First-principles data

Crystal & Case & Method & Remark & O Bader charge (ground state) [e] \\
\hline
fluorinated ZnO(10$\bar{1}$0) (wurtzite) with F at 11.9 per nm² & surface O atom (bonded to Zn, and to W of the adsorbate; 0.2 Å above the adsorbate-free surface's top heavy atom) beside reacted WF6 (split into F5W (on O and Zn) and F (on Zn)), coverage 0.75 × 10¹⁴ cm⁻² & r2SCAN on r2SCAN+rVV10 geometries & the surface is metastable, as it has a lower form; other products may be lower & -0.94 \\